Calculated properties

[harmonic transition-state theory on RPBE//rev-vdW-DF2] RuF5* + Al* → RuF4* + AlF* at the Al-terminated (100) facet of RuAl with 14.9 Al per nm² already preadsorbed, 1.07 nm² cell (remark: the surface itself rearranges; it may split as it lands; the layer is metastable; the barrier may be too low, as DFT didn't follow the whole path; may be too fast, as any rise to the separated fragments isn't counted; further bonds break past the saddle): 200 °C forward rate constant per site at unit coverages, log10(k/s⁻¹) = 9.5, 300 °C forward rate constant per site at unit coverages, log10(k/s⁻¹) = 10.2, 400 °C forward rate constant per site at unit coverages, log10(k/s⁻¹) = 10.7
[harmonic transition-state theory on RPBE//rev-vdW-DF2] elementary step CH2C(O)CHC(CH2)O* + O* → CH2C(O)CHC(CH)O* + OH* on Pt(111): 200 °C forward rate constant per site at unit coverages, log10(k/s⁻¹) = -2.9, 300 °C forward rate constant per site at unit coverages, log10(k/s⁻¹) = -0.1, 400 °C forward rate constant per site at unit coverages, log10(k/s⁻¹) = 1.9, log10(k_rev/s⁻¹) at 300 °C, per site at unit coverages = -2.0
[harmonic transition-state theory on RPBE//rev-vdW-DF2] dissociation of adsorbed Cu(CH3NC(CH3)NCH2) into adsorbed Cu and adsorbed CH3NC(CH3)NCH2 on the Al/Cu-terminated (001) surface of η2-CuAl, indexed with b < c < a: log10(kf/s⁻¹) at 200 °C = 7.6, log10(kf/s⁻¹) at 300 °C = 8.5, log10(kf/s⁻¹) at 400 °C = 9.2, log10(k_rev/s⁻¹) at 300 °C, per site at unit coverages = 5.2
[harmonic transition-state theory on optB88-vdW//rev-vdW-DF2] surface CHCCHCC splitting into CHCC and CHC, all adsorbed, on Al/Co-terminated CoAl(110) precovered with 6.6 O per nm², 0.91 nm² cell (remark: the same calculation in rev-vdW-DF2 missed its lab check on clean surfaces' barriers; the layer rearranges into a higher form than its reference, and a lower one may exist; the barrier may be far too high, as the top wasn't joined to the reactant; no saddle, as the path falls straight to the products): log10(kf/s⁻¹) at 200 °C = 0.4, log10(kf/s⁻¹) at 300 °C = 2.8, log10(kf/s⁻¹) at 400 °C = 4.5, log10(k_rev/s⁻¹) at 300 °C, per site at unit coverages = -1.6